When R3m RbIO3(11-20) on Pnma Bi2S3(100) is calculated with r2SCAN+rVV10 with HSE06 band edges, the conduction band offset Ec(RbIO3) − Ec(Bi2S3) is 1.43 eV.